{"formula": "amorphous HfO2 with 6.7 OH per nm², after replacing 5.0 OH per nm² by F", "case": "removal of one surface atom as HfF4(g), 1.20 nm² cell", "xc": "rev-vdW-DF2//r²SCAN+rVV10", "remark": "not checked against measurements; a rebuilt layer, which a real surface needn't reach; an upper bound; one patch of a glass that a learned potential made", "removal energy (at the easiest site found, with any ligands taken from the surface) [eV]": 4.41}
{"formula": "initially bare Mo(110), after adsorbing 3.6 F per nm²", "case": "removal of one surface atom as Mo(g), 0.84 nm² cell", "xc": "RPBE//r²SCAN+rVV10", "remark": "not checked against measurements; an upper bound", "removal energy (at the easiest site found, with any ligands taken from the surface) [eV]": 6.49}